Calculated properties

a parallel bilayer of SnSe2 on GaSe sliding from AbbA BcA to AbbA CaB stacking, sites lettered from the bottom, anions in capitals, strained to a common lattice | LDA (remark: not checked against measurements) | peak interlayer shear stress (out of AbbA BcA stacking): 343 MPa
bilayer of WSSe (S-W-Se from the bottom) on WSSe (Se-W-S from the bottom) sliding from AbA BaB to AbA CbC stacking, sites lettered from the bottom, anions in capitals | r2SCAN+rVV10 (remark: not checked against measurements) | maximum interlayer shear traction on sliding away from AbA BaB stacking: 504 MPa
α-In2Se3/α-In2Se3 bilayer (top layer fourfold side up, bottom layer fourfold side down) undergoing interlayer translation from AbBcA BaCcB to AbBcA CbAaC, under a vertical pressure of 0.5 GPa, sites lettered from the bottom, anions in capitals | rev-vdW-DF2 (remark: not checked against measurements; a layer's own planes slip at some shifts, so it may keep its form only by symmetry; sensitive to the choice of valence shells) | peak interlayer shear stress τ_max: 465 MPa
a parallel bilayer of GaSe-type AlTe on InSe sliding from AbbA BccB to AbbA CaaC stacking, sites lettered from the bottom, anions in capitals, strained to a common lattice | LDA (remark: not checked against measurements) | peak interlayer shear stress (out of AbbA BccB stacking): 330 MPa
antiparallel bilayer of GaS on H-MoTe2 sliding from AbA BaaB to AbA CbbC stacking, sites lettered from the bottom, anions in capitals, strained to a common lattice | r2SCAN+rVV10 (remark: not checked against measurements; the shear stress is rough) | peak interlayer shear stress (out of AbA BaaB stacking): 396 MPa
monolayer ZrS2 on monolayer GaSe in parallel alignment, on sliding from AbbA BcA to AbbA CaB registry, sites lettered from the bottom, anions in capitals, strained to a common lattice | r2SCAN+rVV10 (remark: not checked against measurements; the shear stress is rough) | peak interlayer shear stress (out of AbbA BcA stacking): 336 MPa
bilayer of MoSSe (Se-Mo-S from the bottom) on WSe2 sliding from AbA BcB to AbA CaC stacking, sites lettered from the bottom, anions in capitals, strained to a common lattice | LDA (remark: not checked against measurements) | peak interlayer shear stress (out of AbA BcB stacking): 564 MPa
parallel bilayer of H-WTe2 on H-MoTe2 sliding from AbA BcB to AbA CaC stacking, sites lettered from the bottom, anions in capitals, strained to a common lattice | LDA (remark: not checked against measurements) | maximum interlayer shear traction on sliding away from AbA CaC stacking: 661 MPa
monolayer SnS2 on monolayer GaSe in parallel alignment, on sliding from AbbA BcA to AbbA CaB registry, sites lettered from the bottom, anions in capitals, strained to a common lattice | r2SCAN+rVV10 (remark: not checked against measurements; the shear stress is rough) | peak interlayer shear stress (out of AbbA BcA stacking): 326 MPa
antiparallel PtS2 bilayer undergoing an interlayer translation from the AbC AcB to the AbC BaC registry, at +4% biaxial strain, sites lettered from the bottom, anions in capitals | r2SCAN+rVV10 (remark: not checked against measurements) | peak interlayer shear stress τ_max: 562 MPa | monolayer C11^2D: 84.1 N/m | monolayer C12^2D: 14.0 N/m
bilayer of WSSe (Se-W-S from the bottom) on MoSSe (Se-Mo-S from the bottom) sliding from AbA BaB to AbA CbC stacking, sites lettered from the bottom, anions in capitals, strained to a common lattice | LDA (remark: not checked against measurements) | maximum interlayer shear traction on sliding away from AbA BaB stacking: 816 MPa
parallel BN bilayer along the Ab Bc → Ab Ca sliding path, at +2% biaxial strain, sites lettered from the bottom, anions in capitals | r2SCAN+rVV10 (remark: not checked against measurements) | peak interlayer shear stress τ_max: 297 MPa | monolayer C11^2D: 267.4 N/m | monolayer C12^2D: 42.7 N/m
monolayer SnSe2 sliding on monolayer ZrSe2 from the antiparallel AbC AcB to the antiparallel AbC BaC configuration, sites lettered from the bottom, anions in capitals, strained to a common lattice | LDA (remark: not checked against measurements) | peak interlayer shear stress (out of AbC AcB stacking): 476 MPa
bilayer of H-WSTe (S-W-Te from the bottom) on MoSe2 sliding from AbA BcB to AbA CaC stacking, sites lettered from the bottom, anions in capitals, strained to a common lattice | LDA (remark: not checked against measurements) | peak interlayer shear stress (out of AbA BcB stacking): 723 MPa
antiparallel HfS2 bilayer undergoing an interlayer translation from the AbC AcB to the AbC BaC registry, at -2% biaxial strain, sites lettered from the bottom, anions in capitals | r2SCAN+rVV10 (remark: not checked against measurements) | peak interlayer shear stress τ_max: 253 MPa | monolayer C11^2D: 101.7 N/m | monolayer C12^2D: 21.2 N/m
antiparallel ZrSe2 bilayer undergoing an interlayer translation from the AbC AcB to the AbC BaC registry, at +2% biaxial strain, sites lettered from the bottom, anions in capitals | r2SCAN+rVV10 (remark: not checked against measurements) | peak interlayer shear stress τ_max: 236 MPa | monolayer C11^2D: 63.9 N/m | monolayer C12^2D: 9.6 N/m